{"compound": "intermetallic Ta₄Ru₃Al", "space_group": "P4/mmm, tetragonal", "method": "r²SCAN", "E_form [eV/atom]": -0.29}
{"compound": "strontium palladium phosphide SrPd₂P₄", "space_group": "I4/mmm, tetragonal", "method": "LAK", "remark": "doubtful: it includes the strain energy of another functional's geometry", "E_form [eV/atom]": -0.61}
{"compound": "intermetallic AgIn₅", "space_group": "P4/mmm, tetragonal", "method": "MS2", "remark": "doubtful: it includes the strain energy of another functional's geometry", "E_form [eV/atom]": 0.01}
{"compound": "Al4PAs2Sb", "space_group": "R3m", "method": "MACE-MPA-0 (machine-learned potential)", "E_form [eV/atom]": -0.40}